First-principles data

compound & system & theory & remark & result \\
\hline
vdW bilayer with a MoSe2 lower layer and a WSSe upper layer (inner Se, central W, outer S) stacked AbA BaB & sites lettered from the bottom, anions in capitals, strained to a common lattice & rev-vdW-DF2 in Quantum ESPRESSO on VASP's geometries & not checked against measurements; a Janus layer's step is sensitive to this code's pseudopotentials & electrostatic potential step Δφ across the slab (vacuum above minus below) -605.3 mV \\
AbC AcB-stacked antiparallel bilayer ZrSe2 & at +4% biaxial strain, sites lettered from the bottom, anions in capitals & optB86b-vdW & not checked against measurements & electrostatic potential step Δφ across the slab (vacuum above minus below) 47.3 mV; rigid-layer shear (C) mode frequency 13.6 cm^-1; interlayer breathing mode of rigid layers 31.3 cm^-1; V_top − V_bottom (mean electrostatic potential at each layer's atoms) 39.3 mV \\
α-In2Se3/α-In2Se3 bilayer (top layer fourfold side down, bottom layer fourfold side up, stacking AcBbA BcCaB) & at -4% biaxial strain, sites lettered from the bottom, anions in capitals & optB86b-vdW & not checked against measurements; a layer's own planes slip at some shifts, so it may keep its form only by symmetry & electrostatic potential step Δφ across the slab (vacuum above minus below) -16.4 mV; rigid-layer shear (C) mode frequency 10.9 cm^-1; interlayer breathing mode of rigid layers 20.9 cm^-1; V_top − V_bottom (mean electrostatic potential at each layer's atoms) -16.6 mV \\
4-monolayer-thick MoS2 film stacked AbA/BcB/CbC/BcB from bottom to top & sites lettered from the bottom, anions in capitals & HSE06-D3(BJ) on r2SCAN+rVV10 geometries & not checked against measurements & electrostatic potential step Δφ across the slab (vacuum above minus below) -51.1 mV; out-of-plane 2D polarization (positive upward) -0.452 pC/m \\
bilayer of WSSe (Se-W-S from the bottom) on MoSSe (S-Mo-Se from the bottom) midway between AbA BaB and AbA CbC stacking & sites lettered from the bottom, anions in capitals, strained to a common lattice & HSE06-D3(BJ) on r2SCAN+rVV10 geometries & not checked against measurements & electrostatic potential step Δφ across the slab (vacuum above minus below) 56.8 mV \\
4L-WS2 in the AbA-BcB-CbC-AcA configuration & sites lettered from the bottom, anions in capitals & HSE06-D3(BJ) on r2SCAN+rVV10 geometries & not checked against measurements & electrostatic potential step Δφ across the slab (vacuum above minus below) 0.0 mV; out-of-plane 2D polarization (positive upward) 0.000 pC/m \\
AbbA CaB-stacked parallel SnS2-on-GaSe heterobilayer & sites lettered from the bottom, anions in capitals, strained to a common lattice & HSE06-D3(BJ) on r2SCAN+rVV10 geometries & not checked against measurements & electrostatic potential step Δφ across the slab (vacuum above minus below) -11.9 mV \\
3R-stacked bilayer WSe2 (AbA BcB) & at +1% biaxial strain, sites lettered from the bottom, anions in capitals & HSE06-D3(BJ) on r2SCAN+rVV10 geometries & not checked against measurements & electrostatic potential step Δφ across the slab (vacuum above minus below) -47.4 mV \\
an antiparallel bilayer of PtS2 on HfS2 midway between AbC AcB and AbC BaC stacking & sites lettered from the bottom, anions in capitals, strained to a common lattice & HSE06-D3(BJ) on r2SCAN+rVV10 geometries & not checked against measurements & electrostatic potential step Δφ across the slab (vacuum above minus below) -55.5 mV \\
6-layer stack of BN in Ab Bc Ab Bc Ab Bc stacking & sites lettered from the bottom, anions in capitals & HSE06-D3(BJ) on r2SCAN+rVV10 geometries & not checked against measurements & electrostatic potential step Δφ across the slab (vacuum above minus below) 110.1 mV; out-of-plane 2D polarization (positive upward) 0.975 pC/m \\
bilayer InSe (parallel, AbbA BccB stacking) & sites lettered from the bottom, anions in capitals & HSE06-D3(BJ) on r2SCAN+rVV10 geometries & not checked against measurements & electrostatic potential step Δφ across the slab (vacuum above minus below) 0.3 mV \\
HfSe2 (top)/ZrSe2 (bottom) bilayer with antiparallel alignment and AbC AcB stacking & sites lettered from the bottom, anions in capitals, strained to a common lattice & optB86b-vdW & not checked against measurements & electrostatic potential step Δφ across the slab (vacuum above minus below) 119.3 mV; rigid-layer shear (C) mode frequency 13.0 cm^-1; interlayer breathing mode of rigid layers 29.7 cm^-1 \\
bilayer of H-WSTe (Te-W-S from the bottom) on WSe2 midway between AbA BaB and AbA CbC stacking & sites lettered from the bottom, anions in capitals, strained to a common lattice & rev-vdW-DF2 & not checked against measurements & electrostatic potential step Δφ across the slab (vacuum above minus below) -1296.5 mV \\
a bilayer of WSSe (Se-W-S from the bottom) on WSe2 midway between AbA BcB and AbA CaC stacking & sites lettered from the bottom, anions in capitals, strained to a common lattice & rev-vdW-DF2 & not checked against measurements & electrostatic potential step Δφ across the slab (vacuum above minus below) -710.5 mV \\
MoS2/MoS2/WS2 trilayer (bottom to top) with AbA CaC AcA stacking & sites lettered from the bottom, anions in capitals, strained to a common lattice & HSE06-D3(BJ) on r2SCAN+rVV10 geometries & not checked against measurements & electrostatic potential step Δφ across the slab (vacuum above minus below) 74.6 mV; out-of-plane 2D polarization (positive upward) 0.661 pC/m \\
parallel bilayer of Bi2Se3 on InSe midway between AbbA BcAbC and AbbA CaBcA stacking & sites lettered from the bottom, anions in capitals, strained to a common lattice & rev-vdW-DF2 & not checked against measurements & electrostatic potential step Δφ across the slab (vacuum above minus below) -13.8 mV \\